DFT results

With DFT (r2SCAN), we obtain for an O atom (bonded to 2 Ga and 1 Zn; 3.36 Å from the defect) at interstitial H (charge -1; as a hydroxyl; nearest metals Ga at 2.5 Å, Zn at 2.5 Å, Ga at 2.6 Å, Ga at 2.7 Å and Ga at 2.9 Å) in amorphous GaZnO_x (Ga/Zn = 5/1) (remark: not checked against measurements; a learned potential made the glass; metals trap two of the electrons; without the cell's charged background, about 0.2 eV higher per unit of positive charge; with the core hole its sign may differ) an O 1s XPS binding energy shift (initial-state approximation) referenced to the mean of all O sites in the defect-free film of -0.43 eV and a ΔE$_B$(O 1s, initial state) with respect to the same site in the defect-free cell of -0.09 eV.
Calculations on the reaction CH3OH* → CH2OH* + H* on Ru(10-15) precovered with 1.8 (Cp) per nm² (1.69 nm² cell) with RPBE//rev-vdW-DF2 (remark: the barrier may be too high, as the path starts above the reactants' lowest state; any barrier to entering the layer is left out) yield an E$_a$,app (from the gas-phase reactant) of 0.60 eV.